Simulation summary

Q: What does DFT (PBEsol) give for Zr5SiN8 (space group No. 216) (remark: without LO-TO splitting)?
A: The highest optical phonon frequency at Γ is 800 1/cm.

Q: What does PET-OMat-S (machine-learned potential) give for Ge5SiN8 (space group No. 216) (biaxially strained by -3% in the (001) plane)?
A: The energy difference ΔE with respect to the unstrained lattice is 25.16 meV/atom and the average in-plane stress (tensile positive) is -14.37 GPa.

Q: What does DFT (r2SCAN) give for Ge2BiSbTe5 (space group No. 1)?
A: The mean atomic volume is 33.3 Å^3/atom.

Q: What does DFT (PBEsol) give for Mg2SnSiN4 (space group No. 82) (biaxially strained by +3% in the (001) plane)?
A: The calculated band gap is 2.01 eV.

Task: estimate the DFT (PBEsol) result for Li2TaSbO6 (space group No. 148).
Answer: hole effective mass mh* harmonically averaged over directions 2.074 m0, Voigt–Reuss–Hill shear modulus 104.5 GPa, Young's modulus (Voigt–Reuss–Hill average) 256.2 GPa, elastic modulus C11 279.7 GPa and elastic modulus C12 60.27 GPa

Task: estimate the PET-MAD-S 1.6 (machine-learned potential) result for In3NAsSb (space group P3m1) (+1.6% biaxial strain in the (0001) plane).
Answer: mean atomic volume 26.0 Å^3/atom

Task: estimate the DFT (PBEsol) result for TiSiO4 (space group P2/c) (at 8 GPa) (remark: doubtful).
Answer: hole effective mass mh* harmonically averaged over directions 1.557 m0

Task: estimate the vdW-DF-C09 result for Sn2Ge2C (space group No. 8) (remark: doubtful).
Answer: DOS within ~0.2 eV of EF 0.078 states/eV per atom